Simulation summary

formula  case  functional  remark  E − E_V of amorphous In3GaZn2O8 for the vertical +1 → 0 transition [eV]  E_relax after vertical transition (+1 → 0) [eV]  total mass-weighted displacement, +1/0 [amu^½ Å]
interstitial O near the a-Al2O3/a-In3GaZn2O8 interface  2.3 Å into the amorphous Al2O3 from interface 1, bonded to 2 O at charge +2, bonded to 1 Al + 1 In + 1 Zn at charge -2  HSE06 hybrid DFT  one site in one model; the defect moves or rebonds away from this site; its depth differs with its charge; this method missed its lab check; includes rebonding  2.94  1.87  16.2